- a-InGaZnO<sub>4</sub>, Zn atom (neighbours O at 1.88, 1.94 and 1.97 Å; nearest metal Zn at 2.95 Å; 2.09 Å from the defect) at an O vacancy (charge +1; the missing O was bonded to 1 In, 1 Ga and 1 Zn; nearest metals In at 1.9 Å, Zn at 2.1 Å, Ga at 2.3 Å, In at 3.0 Å and In at 3.4 Å): DFT (r2SCAN) (remark: a learned potential made the glass; it may ionize in a larger cell; this form is never the stable one in HSE06) s-orbital spin population in the atom's PAW sphere 0.022 electrons, on-site p spin magnetisation within the PAW radius 0.024 electrons, n<sub>d</sub>↑ − n<sub>d</sub>↓ in the atom's PAW sphere 0.010 electrons
- AlCl3 adsorbate on OCH3-modified α-cristobalite SiO2(101) (OCH3: 4.9 nm⁻²), coverage 0.61 per nm², intact: r²SCAN+rVV10 (remark: at best metastable, as a reacted form is lower in r2SCAN+rVV10) shortest bond from adsorbate Al to surface O 1.88 Å, largest change in Al–Cl bond distance upon adsorption 0.053 Å